Calculated properties

compound & space group & theory & remark & result \\
\hline
Ga$_2$GeN$_4$Zn & Pmm2 & r²SCAN & - & density 6.052 g/cm³; mean distance to the nearest neighbour 1.879 Å; lattice constant a 3.170 Å; lattice constant b 6.416 Å; lattice constant c 4.499 Å; mean distance from the Ge site to its 4 nearest neighbours 1.884 Å \\
Br$_3$Hf$_2$ISe$_4$ & P1 & r2SCAN+D3(BJ) & - & density 6.027 g/cm³; mean distance to the nearest neighbour 2.571 Å; lattice constant a 6.854 Å; lattice constant b 7.067 Å; lattice constant c 7.186 Å; mean distance from I to its 2 nearest neighbours 2.947 Å \\
CrMoPd$_8$ & P4/m & r²SCAN & not the ground state & density 11.19 g/cm³; mean distance to the nearest neighbour 2.731 Å; lattice constant a 6.196 Å; lattice constant c 3.863 Å; mean distance from the Pd site to its 12 nearest neighbours 2.760 Å \\
Be$_3$S$_3$Se$_2$Zn$_2$ & R3m & r²SCAN & - & density 3.874 g/cm³; mean distance to the nearest neighbour 2.209 Å; lattice constant a 3.668 Å; lattice constant c 45.47 Å; mean distance from the Be site to its 4 nearest neighbours 2.203 Å \\
SnPb3O8 & Pm & r²SCAN & - & density 9.324 g/cm³; mean distance to the nearest neighbour 2.171 Å; lattice constant a 5.569 Å; lattice constant b 3.461 Å; lattice constant c 8.024 Å; β of the conventional cell 90.73 ° \\
Cd$_2$CuMgSe$_4$ & I-42m & r²SCAN & - & density 5.029 g/cm³; mean distance to the nearest neighbour 2.487 Å; lattice constant a 5.940 Å; lattice constant c 11.76 Å; mean distance from Cd to its 4 nearest neighbours 2.640 Å \\
AgAuCl$_4$Zn & I-4 & GGA-PBEsol & - & density 4.631 g/cm³; mean distance to the nearest neighbour 2.344 Å; lattice constant a 5.969 Å; lattice constant c 10.31 Å; mean distance from Ag to its 4 nearest neighbours 2.543 Å; mean distance from Au to its 4 nearest neighbours 2.532 Å \\
AgAl$_3$Cu$_2$S$_6$ & C2 & r²SCAN & - & density 3.659 g/cm³; mean distance to the nearest neighbour 2.297 Å; lattice constant a 12.20 Å; lattice constant b 5.290 Å; lattice constant c 7.624 Å; β of the conventional cell 110.4 ° \\